1. MgNiFe4O8 (R3m), under biaxial strain of -0.8% in the (0001) plane: rigid-ion Morse (force field) (remark: not the ground state) E(ε) − E(0) 1.377 meV/atom, avg. in-plane stress (+ = tension) -2.748 GPa
2. ordered Ta0.5Nb0.5N (P-6): MACE-MPA-0 (machine-learned potential) K_0 350 GPa
3. Sr2WMoO6 (Fm-3m): DFT (PBEsol) electronic DOS in a window of about ±0.2 eV centered on the Fermi energy 0.334 states/eV per atom
4. Fe6CoNi (P4/mmm): EAM (force field) (remark: without LO-TO splitting) highest-frequency Γ mode without LO–TO splitting 315 cm^-1
5. ordered GaP0.125As0.875 (Pm): DFT (PBE) enthalpy of formation -0.35 eV per atom
6. CuAu-ordered In0.5Ga0.5P (P-4m2): MACE-MPA-0 (machine-learned potential) arithmetic mean of the Voigt and Reuss shear moduli 36.21 GPa, Hill-averaged Young's modulus 93.49 GPa, elastic stiffness constant C11 126.9 GPa, elastic stiffness constant C12 38.45 GPa, elastic stiffness constant C13 57.80 GPa, elastic stiffness constant C33 108.5 GPa
7. ordered Sc0.8In0.2N (R-3m): DFT (r2SCAN) cell volume per atom 11.7 Å³/atom
8. ZnO, atomically thin sheet: PBE0@PBE electron affinity χ 2.97 eV
9. ordered Sn0.5Ge0.5 (P6_3/mmc), 4.5 GPa: DFT (PBEsol) (remark: doubtful: it includes the strain energy of another functional's geometry) ΔH relative to the zinc blende (B3) phase -29.36 meV/atom
10. Ba2SrHfTi2O9 (Cmmm), under biaxial strain of -1% in the (001) plane: MACE-MPA-0 (machine-learned potential) cell volume per atom 13.3 Å³/atom
11. LaCu (Pm-3m), at the lattice parameters of LaAg: DFT (PBEsol) elastic stiffness constant C44 14.89 GPa, VRH Poisson's ratio 0.309, polycrystalline longitudinal elastic wave velocity v_l 2.946 km/s, polycrystalline transverse sound velocity 1.550 km/s, elastic-constant Debye temperature T_D 173.4 K
12. LuSeF (R-3m), on the lattice of LuSF: PW91 calculated lowest direct bandgap 2.627 eV